Crystal	System	Method	Remark	k_ion (Maxwellian electrons, kBT = 2 eV) [m³/s]	k_ion (Maxwellian electrons, kBT = 3 eV) [m³/s]	k_ion (Maxwellian electrons, kBT = 5 eV) [m³/s]	k_ion (Maxwellian electrons, kBT = 10 eV) [m³/s]
gaseous SiH2Br	name: bromosilyl radical	binary-encounter-Bethe (BEB) theory on Hartree-Fock orbitals with an ωB97M-V threshold	not checked against measurements	3.5e-16	2.5e-15	1.4e-14	6.7e-14
gaseous Ge(OH)	name: hydroxogermanium	binary-encounter-Bethe (BEB) theory on Hartree-Fock orbitals with an ωB97M-V threshold	not checked against measurements	7.3e-16	3.4e-15	1.4e-14	5.2e-14
gaseous CrCl3	name: chromium trichloride	binary-encounter-Bethe (BEB) theory on Hartree-Fock orbitals with an ωB97M-V threshold	not checked against measurements; its ionization threshold is unsure; Hartree-Fock's electronic state may differ from DFT's	1.5e-16	1.6e-15	1.3e-14	7.6e-14
gaseous IrO3	name: iridium trioxide	binary-encounter-Bethe (BEB) theory on Hartree-Fock orbitals with an ωB97M-V threshold	not checked against measurements; its ionization threshold is unsure; Hartree-Fock's electronic state may differ from DFT's	6.2e-17	7e-16	6e-15	4e-14
gaseous Zr(MeCp)2Me	name: methylbis(methylcyclopentadienyl)zirconium	binary-encounter-Bethe (BEB) theory on Hartree-Fock orbitals with an ωB97M-V threshold	not checked against measurements; Hartree-Fock's electronic state may differ from DFT's	2.6e-15	1.3e-14	6.1e-14	2.7e-13
gaseous HNSi	name: iminosilylene	binary-encounter-Bethe (BEB) theory on Hartree-Fock orbitals with an ωB97M-V threshold	not checked against measurements	2.4e-16	1.9e-15	1.1e-14	5e-14
gaseous CrOF3	name: trifluorooxochromium	binary-encounter-Bethe (BEB) theory on Hartree-Fock orbitals with an ωB97M-V threshold	not checked against measurements; its ionization threshold is unsure; Hartree-Fock's electronic state may differ from DFT's	1e-17	1.8e-16	2.3e-15	2.2e-14
gaseous SnCl4(OH2)	name: aquatetrachlorotin	binary-encounter-Bethe (BEB) theory on Hartree-Fock orbitals with an ωB97M-V threshold	not checked against measurements	2.4e-16	2.6e-15	2e-14	1.1e-13
gaseous i-C3F7OCH3	name: heptafluoroisopropyl methyl ether	binary-encounter-Bethe (BEB) theory on Hartree-Fock orbitals with an ωB97M-V threshold	not checked against measurements	3.7e-17	5e-16	5.7e-15	4.9e-14
gaseous AlH2(AsH3)	name: (arsine)dihydridoaluminium	binary-encounter-Bethe (BEB) theory on Hartree-Fock orbitals with an ωB97M-V threshold	not checked against measurements	1.3e-15	6.1e-15	2.5e-14	9.6e-14
gaseous InMe2(NHtBu)	name: (tert-butylamido)dimethylindium	binary-encounter-Bethe (BEB) theory on Hartree-Fock orbitals with an ωB97M-V threshold	not checked against measurements	7.2e-16	5e-15	3e-14	1.6e-13
gaseous CH2=CF	name: 1-fluorovinyl radical	binary-encounter-Bethe (BEB) theory on Hartree-Fock orbitals with an ωB97M-V threshold	not checked against measurements; its ionization threshold is unsure	8e-17	6.9e-16	4.9e-15	2.8e-14
gaseous GaCl(NMe2)2	name: chlorobis(dimethylamido)gallium	binary-encounter-Bethe (BEB) theory on Hartree-Fock orbitals with an ωB97M-V threshold	not checked against measurements	5.7e-16	4.1e-15	2.6e-14	1.4e-13
gaseous CF3CF=CHF	name: (Z)-1,2,3,3,3-pentafluoropropene	binary-encounter-Bethe (BEB) theory on Hartree-Fock orbitals with an ωB97M-V threshold	not checked against measurements	5.3e-17	5.2e-16	4.5e-15	3.5e-14
gaseous CF2I	name: difluoroiodomethyl radical	binary-encounter-Bethe (BEB) theory on Hartree-Fock orbitals with an ωB97M-V threshold	not checked against measurements	2.6e-16	2e-15	1.2e-14	5.6e-14
gaseous BMe(NH2)	name: amido(methyl)boron	binary-encounter-Bethe (BEB) theory on Hartree-Fock orbitals with an ωB97M-V threshold	not checked against measurements	4.7e-16	2.5e-15	1.2e-14	5.6e-14
gaseous Ta(SiMe3)F4	name: tetrafluoro(trimethylsilyl)tantalum	binary-encounter-Bethe (BEB) theory on Hartree-Fock orbitals with an ωB97M-V threshold	not checked against measurements; Hartree-Fock's electronic state may differ from DFT's	2.4e-16	2.2e-15	1.6e-14	1e-13
gaseous AlCp	name: (cyclopentadienyl)aluminium	binary-encounter-Bethe (BEB) theory on Hartree-Fock orbitals with an ωB97M-V threshold	not checked against measurements	1.1e-15	6.3e-15	3e-14	1.2e-13
gaseous Zr(NH2)3(NMe2)	name: triamido(dimethylamido)zirconium	binary-encounter-Bethe (BEB) theory on Hartree-Fock orbitals with an ωB97M-V threshold	not checked against measurements; Hartree-Fock's electronic state may differ from DFT's	7.2e-16	4.9e-15	2.8e-14	1.4e-13
gaseous La(SH)2	name: bis(sulfanyl)lanthanum	binary-encounter-Bethe (BEB) theory on Hartree-Fock orbitals with an ωB97M-V threshold	not checked against measurements; Hartree-Fock's electronic state may differ from DFT's	2.8e-15	1.2e-14	4.5e-14	1.6e-13
gaseous SiMe2(OSiMe3)	name: dimethyl(trimethylsiloxo)silicon	binary-encounter-Bethe (BEB) theory on Hartree-Fock orbitals with an ωB97M-V threshold	not checked against measurements	7.9e-16	4.8e-15	2.8e-14	1.5e-13
gaseous Si(iPr)F2	name: difluoro(isopropyl)silicon	binary-encounter-Bethe (BEB) theory on Hartree-Fock orbitals with an ωB97M-V threshold	not checked against measurements	2.5e-16	1.8e-15	1.2e-14	7e-14
gaseous InEt2Cl	name: chlorodiethylindium	binary-encounter-Bethe (BEB) theory on Hartree-Fock orbitals with an ωB97M-V threshold	not checked against measurements	4.4e-16	3.6e-15	2.4e-14	1.3e-13
gaseous ZrCl(OH)2	name: chlorodihydroxozirconium	binary-encounter-Bethe (BEB) theory on Hartree-Fock orbitals with an ωB97M-V threshold	not checked against measurements; Hartree-Fock's electronic state may differ from DFT's	5.6e-16	3.2e-15	1.7e-14	7.9e-14
gaseous Fe(O2CH)2	name: bis(formato)iron	binary-encounter-Bethe (BEB) theory on Hartree-Fock orbitals with an ωB97M-V threshold	not checked against measurements; Hartree-Fock's electronic state may differ from DFT's	8.4e-17	9.3e-16	8e-15	5.4e-14
gaseous B(vinyl)	name: vinylboron	binary-encounter-Bethe (BEB) theory on Hartree-Fock orbitals with an ωB97M-V threshold	not checked against measurements	3.9e-16	2.4e-15	1.3e-14	5.6e-14
gaseous SbOCl	name: chlorooxoantimony	binary-encounter-Bethe (BEB) theory on Hartree-Fock orbitals with an ωB97M-V threshold	not checked against measurements	1.8e-16	1.6e-15	1.1e-14	5.9e-14
gaseous GeCl2(NH2)2	name: diaminodichlorogermane	binary-encounter-Bethe (BEB) theory on Hartree-Fock orbitals with an ωB97M-V threshold	not checked against measurements	2.5e-16	2.4e-15	1.7e-14	9.3e-14
gaseous Ti(OiPr)2	name: diisopropoxotitanium	binary-encounter-Bethe (BEB) theory on Hartree-Fock orbitals with an ωB97M-V threshold	not checked against measurements; Hartree-Fock's electronic state may differ from DFT's	8.1e-16	4.7e-15	2.8e-14	1.5e-13
gaseous SiCpF	name: (cyclopentadienyl)fluorosilicon	binary-encounter-Bethe (BEB) theory on Hartree-Fock orbitals with an ωB97M-V threshold	not checked against measurements	5.9e-16	4e-15	2.2e-14	1e-13
gaseous BFBr	name: bromofluoroboron	binary-encounter-Bethe (BEB) theory on Hartree-Fock orbitals with an ωB97M-V threshold	not checked against measurements	1.8e-16	1.4e-15	8.9e-15	4.5e-14
gaseous Y(OH)3	name: trihydroxoyttrium	binary-encounter-Bethe (BEB) theory on Hartree-Fock orbitals with an ωB97M-V threshold	not checked against measurements; Hartree-Fock's electronic state may differ from DFT's	1.8e-16	1.6e-15	1.1e-14	6.1e-14